Calculated properties

Calculations on La6Cu5Al in Cmmm with r2SCAN yield a resistivity times mean free path along worst axis of 17.2 ×10⁻¹⁶ Ω m². With r2SCAN, we obtain for the hafnium ruthenium rhodium boride HfRuRh$_2$B in No. 123 a resistivity times mean free path along worst axis of 17.6 ×10⁻¹⁶ Ω m². With r2SCAN, we obtain for intermetallic PuRh$_2$Au in No. 123 a resistivity times mean free path along worst axis of 14.9 ×10⁻¹⁶ Ω m² and a spin polarisation of current of -5 %. Calculations on intermetallic BaIr$_2$Al$_9$ in No. 191 with r2SCAN yield a resistivity times mean free path along worst axis of 48.1 ×10⁻¹⁶ Ω m².